Simulation summary

- orthorhombic K3TlF4 (Amm2): DFT-r2SCAN ΔEf -2.65 eV atom⁻¹
- orthorhombic Y5Pt4 (Pnma): DFT-r2SCAN average partial charge on yttrium by Bader partitioning 1.69 e, average partial charge on platinum by Bader partitioning -2.12 e
- tetragonal MgZr2Cu2 (P4/mbm): DFT-r2SCAN average atomic basin volume of magnesium from Bader analysis 7.5 Å3, average atomic basin volume of zirconium from Bader analysis 17.7 Å3, average atomic basin volume of copper from Bader analysis 23.6 Å3
- tetragonal Ra4PbTe5 (I4/mmm): r2SCAN+rVV10 occupied Te 5p band center relative to the valence band maximum -0.86 eV
- tetragonal Fr2KTaTe4 (I-42m): r2SCAN+rVV10 hole effective mass mh* in the (001) plane 1.0 m_e, mh* along c 1.7 m_e
- monoclinic Ba2PdAg2 (C2/m): DFT-r2SCAN reflectivity (450 nm) 41 %, reflectivity (550 nm) 43 %, reflectivity (633 nm) 48 %, reflectivity (650 nm) 48 %
- cubic YIrBi (F-43m): r2SCAN+rVV10 ε″ (interband, 3 eV) 8.0, ε″ (interband, 5 eV) 12
- Ti4NbPd3 (P4/mmm): DFT-r2SCAN bulk modulus K 150 GPa
- orthorhombic NiHfTe2 (Cmce): r2SCAN+rVV10 ΔEf -0.73 eV atom⁻¹
- orthorhombic CaAg3Al2 (Cmmm): DFT-r2SCAN ε″ (interband, 0.5 eV) 63, ε″ (interband, 0.75 eV) 50, ε″ (interband, 1 eV) 36, ε″ (interband, 1.25 eV) 22, ε″ (interband, 1.5 eV) 12, ε″ (interband, 2 eV) 11
- YPt2Ga (P63/mmc): DFT-r2SCAN (remark: metallic, and in good metals electrons carry most of the heat) bulk modulus divided by modulus of rigidity 3.00, longitudinal elastic wave velocity (vl) 4.08 km s⁻¹, transverse speed of sound 1.96 km s⁻¹, Debye velocity 2.21 km s⁻¹, T_Debye 248 K, κph,min 0.63 W/(m·K)
- rhombohedral RhSiTe3 (R-3): r2SCAN+rVV10 energy separation between the two highest valence bands 0.10 eV